First-principles data

1. RuMnNbTi (F-43m, cubic), (110) surface, 6.5 Å thick: PBEsol+DMFT long-time d-shell moment in the paramagnet (maximum over sites) 2.721 μ_B, maximum instantaneous local moment of a d shell 3.122 μ_B
2. CaB₂SiO₆ (R-3, rhombohedral), S dopant on an O site, 4.17% S-doped: GW (G0W0@HSE06) calculated widest DOS gap near the Fermi level E_F 7.535 eV, calculated occupied-unoccupied gap 7.535 eV
3. HfY₂P₃ (P-3m1, trigonal), Ti dopant on an Y site, 1 out of 8: MS-B86bl (remark: doubtful: it includes the strain energy of another functional's geometry) ΔE_sub 1.96 eV
4. ZnZr₆N (P-1, triclinic), Nb dopant on a Zr site (13-fold site), 1 out of 18: r²SCAN a 5.078 Å, unit-cell parameter b 5.748 Å, c 5.910 Å, mean separation between the doped site and its nearest neighbour (NN) 2.169 Å, relative change in volume per atom -1.085 %
5. AgBC₄P₂N₂ (Cmm2, orthorhombic): r²SCAN volume 22.4 Å^3/atom
6. Mg3TiNi4 (P4/mmm): r²SCAN a 2.974 Å, c 12.46 Å
7. Ti3NbZn8 (P3m1), Ag substituting for Zn (site 1 of 4), 1 in 24: MACE-MPA-0 (machine-learned potential) ΔE_sub 0.83 eV
8. MoFe2Pt3 (P4/mmm), (101) surface, 10.5 Å film: WC vacuum work function 4.59 eV
9. Fe₂Ge, (110) thin film, around 11 angstroms thick, outermost iron swapped out for ruthenium: LDA net magnetic moment μ 0.81 μB per atom
10. YB (R-3m, rhombohedral), neutral Y vacancy defect, B-rich limit, 28-atom supercell: AM05 (remark: doubtful: it includes the strain energy of another functional's geometry) E_form 2.12 eV
11. SnGa₂Co₂ (P-3m1, trigonal), neutral Co vacancy defect, 30-atom supercell, referenced to the pure elements: HSE (remark: doubtful: it includes the strain energy of another functional's geometry) E_form -0.55 eV
12. InNa₃Sb₂ (P2₁/c, monoclinic), Ge dopant on a Sb site (site 3 of 4), 1 out of 16: HSE calculated occupied-unoccupied gap 0.184 eV
13. LiAgCl2 (I-42d), S substituting for Cl, 1 in 16: r²SCAN total spin magnetic moment of the cell 1 μ_B, largest atomic spin magnetic moment 0.401 μ_B
14. HgMgTe₂ (C2/c, monoclinic): PET-MAD-S 1.6 (machine-learned potential) Voigt–Reuss–Hill shear modulus 9.86 GPa, Hill-averaged Young's modulus 24.51 GPa, ν_H 0.243
15. ScBa₂O₄ (I4/mmm, tetragonal): WC DOS within ~0.2 eV of E_F 1.172 states/eV per atom
16. Mo₂Ta₂S₇Te (P3m1, trigonal), neutral Mo vacancy defect (site 2 of 2), periodic cell with 36 atoms: r2SCAN+rVV10 DOS within ~0.4 eV of E_F 0.420 states/eV per atom
17. FeCsS₂O₈ (P-3, trigonal): r²SCAN (remark: not the ground state) largest atomic spin magnetic moment 4.124 μ_B
18. Pt₃TaSe₈ (P-3m1, trigonal), neutral Pt antisite on the Se site (site 1 of 4), 36-atom supercell, referenced to the pure elements: PET-OMAD-S (machine-learned potential) (remark: doubtful: it includes the strain energy of another functional's geometry) E_form 1.91 eV
19. Cu₄NiPd (P4/mmm, tetragonal), (101) surface, 10.2 Å thick: WC vacuum work function 4.52 eV
20. USi₃ (Pm-3m, cubic), Gd dopant on a U site, 1 out of 8: PBEsol+U DOS within ~0.4 eV of E_F 0.808 states/eV per atom, spin polarization near E_F -0.09 %, total spin magnetic moment of the cell 6.924 μ_B, largest atomic spin magnetic moment 6.996 μ_B
21. Pd₁₃Rh₂ (P-1, triclinic): GGA-PBEsol DOS within ~0.4 eV of E_F 1.694 states/eV per atom, spin polarization near E_F -1.14 %, largest atomic spin magnetic moment 0.128 μ_B
22. TaTi₃C₂ (R-3m, rhombohedral), B dopant on a C site (next to 6 Ti), 1 out of 8: r²SCAN DOS within ~0.4 eV of E_F 0.648 states/eV per atom
23. Sc6WSb2 (P31m), neutral Sc vacancy (11-fold site), 27-atom cell, from the pure elements: vdW-DF3-opt1 (remark: doubtful: it includes the strain energy of another functional's geometry) E_form 2.65 eV
24. Pt₂Fe₃, (001) thin film, approximately 9 Å thick, {100} in cubic notation: PBEsol+DMFT long-time d-shell moment in the paramagnet (maximum over sites) 2.844 μ_B, maximum instantaneous local moment of a d shell 2.958 μ_B